{"formula": "Co₂PaO₄", "sg": "Imma", "xc": "DFT-HSE06", "theoretical least direct gap [eV]": 1.47, "theoretical band gap with spin-orbit coupling [eV]": 1.42}
{"formula": "FeNb2O6", "sg": "Pbcn", "xc": "r²SCAN+U", "mean Bader basin volume (Fe) [Å³]": 9.3, "mean Bader basin volume (Nb) [Å³]": 9.3, "mean Bader basin volume (O) [Å³]": 12.7}
{"formula": "RbKCuF₆", "sg": "P312", "xc": "DFT-r2SCAN", "distance to the next valence band of its spin [eV]": 0.69, "distance to the valence top of the other spin [eV]": 0.61}
{"formula": "YPd₄Au₃O₁₂", "sg": "Im3̄", "xc": "DFT-r2SCAN", "elastic constant (C11) [GPa]": 255, "elastic constant (C12) [GPa]": 182, "elastic constant (C44) [GPa]": 64.3}